{"compound": "MgO (magnesia)", "system": "Ge substituting for Mg (Ge_Mg), charge +2, atom: Mg with 6 O at 2.05 to 2.33 Å, 4.3 Å from the defect", "method": "HSE06 ΔSCF on r²SCAN geometries", "remark": "such values missed their lab check, which had only other elements; the frozen core may make Mg's shifts 10 to 20% too large", "Mg 2p BE shift vs. pristine crystal [eV]": 0.83}
{"compound": "α-quartz silicon dioxide", "space_group": "P3_221", "system": "Mg–F complex (Mg_Si–F_O), charge -1, atom: Mg with 3 O at 1.84 to 1.86 Å and 1 F at 2.04 Å, part of the defect", "method": "r²SCAN ΔSCF", "remark": "such values missed their lab check, which had only other elements; the frozen core may make Mg's shifts 10 to 20% too large", "Mg 2p core-level shift with respect to Mg_Si in the -2 charge state [eV]": 1.88, "initial-state contribution to the Mg 2p core-level shift relative to substitutional Mg on the Si site in charge state -2 [eV]": 1.78, "core-hole screening contribution to the Mg 2p binding-energy shift with respect to substitutional Mg_Si with charge -2 [eV]": 0.10}